Computed values

At the DFT-r2SCAN level, CuCrTiS4 (space group Ima2) shows a mean Bader charge (Cu) of 0.62 e, a mean Bader charge (Cr) of 1.40 e, a mean Bader charge (Ti) of 1.86 e and a mean Bader charge (S) of -0.97 e.
According to r2SCAN shifted to the HSE06 gap, NaPO3-I has an onset of direct absorption at 1 per μm of 8.02 eV, a theoretical onset above band gap of 0.86 eV, an onset of direct absorption at 10 per μm of 8.95 eV, a direct absorption at 589 nm of 0.00 per μm and an efficiency of an ideal solar cell 0.5 μm thick by direct absorption of 0.0 %.
According to DFT-r2SCAN, La3Ru4Ga4 (space group I-43m) has a volume of 20.7 Å³ per atom.
At the r2SCAN+U+rVV10 shifted to the HSE06 gap level, Ag2VCl5 (space group Imm2) shows a refractive index at long wavelengths of 1.95, an electronic permittivity of 3.81, a refractive index at 589 nm of 2.05, a birefringence at long wavelengths of 0.146, a birefringence at 589 nm of 0.220 and an onset of direct absorption at 1 per μm of 2.39 eV.
According to r2SCAN shifted to the HSE06 gap, Y4Ga2O9 (space group P21/c) has a refractive index at 589 nm (at 24° from a) of 1.86, a refractive index at 589 nm (at 42° from c) of 1.87 and a refractive index at 589 nm (along b) of 1.89.
According to DFT-r2SCAN, Ti4InAsN2 (space group P-6m2) has a colour CIELAB (L*) of 77, a colour CIELAB (a*) of 3, a colour CIELAB (b*) of 0.00 and a colour CIELAB (C*) of 3.
According to r2SCAN+rVV10, Na3Ba3AsP2 (space group P-62m) has a field gradient Vzz (P) of -1.60 ×10²¹ V/m² and a field gradient's asymmetry (P) of 0.00.
According to r2SCAN+U, CaCr2O2(PO4)2 (space group Fddd) has a site moments (Cr) of 1.87 μB.
According to DFT-r2SCAN, YbCo2Ge2 (space group I4/mmm) has an electrons per atom (filled shells, Ge 4s) of 1.3, a band centre from the Fermi level (filled shells, Ge 4s) of -9.43 eV, an electrons per atom (filled shells, Ge 4p) of 3.0 and a band centre from the Fermi level (filled shells, Ge 4p) of -3.60 eV.
According to DFT-r2SCAN, Na2YWO4(PO4) (space group Ibca) has a cohesive energy with spin-orbit coupling of 5.83 eV/atom.
At the DFT-r2SCAN level, Cu3Ti3NbO12 (space group R-3) shows a states at the Fermi level of 0.15 per eV per atom.
According to DFT-r2SCAN, PrPdHg (space group P-62m) has a shear modulus of 27.3 GPa, a Young's modulus of 74.3 GPa, a Poisson ratio of 0.36, a density of 10.7 g/cm³, a hydrostatic bulk modulus of 86.9 GPa and a universal anisotropy index of 0.21.
At the r2SCAN+rVV10 level, AgCdSb (space group F-43m) shows a plasma frequency of 5.07 eV, a rms Fermi velocity of 9.08 ×10⁵ m/s and a resistivity times mean free path of 17.9 ×10⁻¹⁶ Ω m².
According to DFT-r2SCAN, NbFeNiRu (space group Pmmm) has a magnetisation of 0.57 T and a spin polarisation at Fermi level of -55 %.
According to DFT-r2SCAN, CaY2Ag (space group P4mm) has a mean Bader basin volume (Ca) of 18.1 Å³, a mean Bader basin volume (Y) of 32.3 Å³ and a mean Bader basin volume (Ag) of 36.5 Å³.
According to DFT-r2SCAN, Sc4NiAg3 (space group P4/mmm) has an electrons per atom (filled shells, Sc 3d) of 1.9, a band centre from the Fermi level (filled shells, Sc 3d) of -1.82 eV, an electrons per atom (filled shells, Ni 3d) of 8.9, a band centre from the Fermi level (filled shells, Ni 3d) of -2.02 eV, an electrons per atom (filled shells, Ag 4d) of 9.7 and a band centre from the Fermi level (filled shells, Ag 4d) of -5.40 eV.